First-principles data

With r²SCAN, we obtain for La2NiPd [Amm2] an absorption cross section per unit volume of a small sphere in water from 400 to 700 nm of 18 μm²/μm³ and an absorption cross section per unit volume of a small sphere in water from 700 to 1350 nm of 6.0 μm²/μm³.